Simulation summary

In2AsSb in P-4m2, at 3 GPa / DFT (PBE) / a-axis length 4.445 Å / c 6.282 Å / mass per unit volume 5.704 g/cm3 / mean distance to the closest neighbouring atom 2.692 Å / shortest As–neighbor distance in the first coordination shell 2.661 Å / maximum distance from As to its first-shell neighbors 2.661 Å